Computed values

formula & symmetry & system & functional & remark & result \\
\hline
GeSiO$_{4}$ & Cmmm & - & DFT-r2SCAN & - & shear modulus (Hill average) 182.4 GPa; Young's modulus (Hill average) 450.4 GPa; Poisson's ratio (Hill average) 0.235; longitudinal speed of sound in a polycrystal 9.934 km/s; transverse speed of sound in a polycrystal 5.849 km/s \\
BaSi2 & P4332 & +1.5% uniaxial strain along [001], other dimensions held & SevenNet-l3i5 (machine-learned potential) & - & energy relative to the unstrained cell 1.007 meV/atom; uniaxial stress, positive in tension 0.823 GPa \\
Ba$_{3}$PtO$_{4}$ & I4/mmm & -0.5% biaxial strain in the (001) plane & BEEF-vdW & - & volume 18.8 Å³ per atom \\
LuScIn$_{2}$N$_{4}$ & P2/m & - & DFT-r2SCAN & - & mean electron mass 0.25 electron masses \\
MgIn$_{5}$O$_{8}$ & F$\bar{4}$3m & - & DFT-HSE06 & - & density of states within about 0.4 eV of the Fermi level 0.069 states/eV per atom \\
L10 IrMn & P4/mmm & +1.8% shear strain between [110] and [001] & DFT-r2SCAN & - & net moment 0.00 μB per atom \\
eta-AuSn$_{4}$ & Ccce & -0.8% biaxial strain in the (010) plane & DFT-HSE06 & - & computed band gap 0.00 eV \\
Mg$_{3}$Mn$_{3}$Se$_{4}$Te$_{2}$ & P3m1 & - & DFT (LDA) & not the ground state & net moment 1.25 μB per atom \\
Zr$_{3}$Cu$_{4}$Ge$_{2}$ & P$\bar{6}$2m & - & DFT-r2SCAN & - & energy of formation -0.53 eV per atom \\
Sr$_{2}$Se$_{5}$S & P1 & - & DFT-HSE06 & doubtful: it includes the strain energy of another functional's geometry & energy of mixing from SrSe3 and SrS3 in the Pc structure 18.67 meV/atom \\
PH4Br & P4/nmm & - & HSE06+D3 & - & volume 13.1 Å³ per atom \\
MgIn$_{2}$SeS$_{3}$ & P1 & - & DFT (LDA) & - & energy of formation -0.87 eV per atom \\